First-principles data

Sc2Ni2Zn3 [C2/m]
functional: r²SCAN
imaginary part of the dielectric constant due to interband transitions at 3 eV: 14
imaginary part of the dielectric constant due to interband transitions at 5 eV: 6.6

Hf2CoCuSn2 [P3m1]
functional: r²SCAN
E_f: -0.4 eV per atom

tricalcium diarsenide [P-3m1]
functional: r2SCAN+rVV10
electron density-of-states effective mass: 1.2 m0
effective density of states in the conduction band at 300 K: 3.3e+19 per cm³
energy separation to the next conduction band: 1.13 eV
hole effective mass: 0.57 m0
density-of-states mass md* for holes: 0.92 m0
VB effective density of states at 300 K: 2.2e+19 per cm³

ScHf2ZrN4 [P2/m]
functional: r²SCAN
remark: metallic, and in good metals electrons carry most of the heat
B/G: 1.46
speed of longitudinal sound waves: 7.10 km s⁻¹
transverse wave speed cT: 4.25 km s⁻¹
Debye-averaged speed of sound: 4.70 km s⁻¹
Debye temp.: 618 K
minimum phonon thermal conductivity: 1.7 W/(m·K)